Calculated properties

compound; symmetry; case; method; remark; result
bimolecular gas-phase exchange HfF₄ + BH₃ → HfHF₃ + BH₂F; -; -; collision-limit rate theory on CCSD(T)//ωB97X-D3(BJ); "not checked against measurements; no saddle was found, and the real rate may be far lower"; "upper bound on log10(k∞/cm³ molecule⁻¹ s⁻¹) at 100 °C -17.7; upper bound on log10(k∞/cm³ molecule⁻¹ s⁻¹) at 200 °C -15.6; upper bound on log10(k∞/cm³ molecule⁻¹ s⁻¹) at 300 °C -14.3; upper bound on log10(k∞/cm³ molecule⁻¹ s⁻¹) at 400 °C -13.3"
gaseous ReI5⁻; -; quartet, anion of: rhenium pentaiodide; ωB97X-D3(BJ); -; "q_Hirshfeld(Re) 0.15 e; least positive iodine partial atomic charge (Hirshfeld) -0.25 e; most positive Hirshfeld charge on a single I atom -0.14 e; Hirshfeld ρs(Re) 2.28; lowest Hirshfeld spin population among the iodine atoms 0.14; maximum Hirshfeld Nα − Nβ on one I atom 0.17"
cubic In₃AlAs₄; P4̄3m, cubic; W atom occupying an In lattice site (W_In), ordered phase of the alloy; r2SCAN+rVV10 with HSE06 band edges; "spin-orbit coupling matters here, and is left out; less sure for a partly filled d or f shell; a charge may not be stable"; "(+2/+1) thermodynamic transition level above the valence band edge 0.03 eV; (+2/+1) thermodynamic transition level below the conduction band edge 1.00 eV"
germanium dangling bond with three silicon neighbors near the interface between SiO₂ and relaxed Si₀.₇₅Ge₀.₂₅(001); -; 0.6 Å from interface 2 on the Si₀.₇₅Ge₀.₂₅ side; TASK; "one site in one model; the same calculation in HSE06 failed its lab check on Si and SiC"; U_eff (q = 0) 0.96 eV
tetragonal dititanium nitride (Ti₂N); P4₂/mnm, tetragonal; solute Si atoms, rich limits from the elemental reference phases or the onset of spontaneous vacancy formation, neglecting secondary compound phases; optB86b-vdW on r2SCAN geometries; "not checked against measurements; a lower, disordered structure isn't counted; this route is in doubt"; "equilibrium interstitial diffusion activation energy Q in the Ti-rich limit, measured from its lowest-energy site 1.86 eV; equilibrium interstitial diffusion activation energy Q in the N-rich limit, measured from its lowest-energy site 2.16 eV"
low-density a-InGaZnO₄ model with ρ = 5.24 g·cm⁻³; -; "In atom (with a share of the trapped electrons; neighbours O at 2.08, 2.15 and 2.33 Å; nearest metal Zn at 2.64 Å; 1.46 Å from the defect) at an O vacancy holding one H (charge -1; as H on metal; the missing O was bonded to 1 In, 1 Ga and 1 Zn; nearest metals In at 1.5 Å, Ga at 1.7 Å, Zn at 1.9 Å, Zn at 3.4 Å and Zn at 3.4 Å)"; HSE06 on r2SCAN geometries; "such values missed their lab check, which had only other elements; a learned potential made the glass; metals trap two of the electrons, and in HSE06 such forms are almost never as stable as charge +1; the sign means little, as η is near 1"; "¹¹⁵In NMR quadrupolar coupling parameter C_Q -395 MHz; quadrupole asymmetry parameter η 0.99"
the reaction Rh(CH3)F5* → RhF5* + CH3* on Rh(111); -; -; rev-vdW-DF2; this method puts whole depositions too far uphill; reaction energy with each species adsorbed separately -0.60 eV
bare Mo(110) slab; -; "surface Mo atom (bonded to H and 10 Mo, and to C of the adsorbate; level with the adsorbate-free surface's top heavy atom) beside intact adsorbed MeCHO, surface concentration Γ = 0.89 nm⁻²"; r2SCAN+rVV10; -; "Mo–H bond length 1.98 Å; minimum Mo–Mo bond length 2.64 Å; longest Mo–Mo bond 3.25 Å; r(Mo_surf–C_ads) 2.32 Å"